HSE06 run on α-quartz SiO2, zirconium-zirconium pair (Zr_Si–Zr_Si), charge +1, spin 1/2, about C1 symmetry, nucleus: O with 1 Si at 1.62 Å and 1 Zr at 1.93 Å, 2.47 Å from the atom with the most spin finished: net p spin on the atom (in its PAW sphere) = 0.058 electrons